When ScTiCo (P-62m) is calculated with r2SCAN meta-GGA, the main component Vzz of the EFG tensor at Sc is 1.75 ×10²¹ V/m², the EFG asymmetry (Sc) is 0.55, the abs(CQ) for Sc is 9.31 MHz, the highest NQR transition frequency for Sc is 1.93 MHz, the main component Vzz of the EFG tensor at Ti is 1.23 ×10²¹ V/m² and the EFG asymmetry (Ti) is 0.61.
When Ba2Fe4CP3 (Amm2) is calculated with r2SCAN meta-GGA, the mean Bader charge on barium atoms is 1.30 e, the mean Bader charge on iron atoms is 0.55 e, the mean Bader charge on carbon atoms is -1.36 e and the mean Bader charge on phosphorus atoms is -1.14 e.
When PrRuGe (P4/nmm) is calculated with r2SCAN meta-GGA (remark: metallic, and in good metals electrons carry most of the heat), the κel at 300 K from the Wiedemann–Franz relation is 12 W/m-K, the bulk modulus divided by modulus of rigidity is 1.92, the longitudinal acoustic velocity is 4.18 km s⁻¹, the shear wave velocity is 2.32 km s⁻¹, the average sound speed v_avg is 2.58 km s⁻¹, the θ_Debye is 276 K and the amorphous limit of the lattice thermal conductivity is 0.63 W/m-K.
When Ca4Rh9Ga5 (R-3m) is calculated with r2SCAN meta-GGA, the imaginary part of the dielectric constant due to interband transitions at 0.5 eV is 74, the imaginary part of the dielectric constant due to interband transitions at 0.75 eV is 58, the imaginary part of the dielectric constant due to interband transitions at 1 eV is 46, the imaginary part of the dielectric constant due to interband transitions at 1.25 eV is 36, the imaginary part of the dielectric constant due to interband transitions at 1.5 eV is 29 and the imaginary part of the dielectric constant due to interband transitions at 2 eV is 19.